{"formula": "NbHfN2", "sg": "P-6m2", "xc": "DFT-PBE", "volume per atom [Å3/atom]": 11.2}
{"formula": "ordered NiGe0.25Si0.75", "sg": "Pm", "case": "under an applied pressure of 8 GPa", "xc": "GFN1-xTB (tight binding)", "remark": "doubtful: it relaxed to a cell whose proportions differ from the given one's by over 8%", "volume per atom [Å3/atom]": 12.8}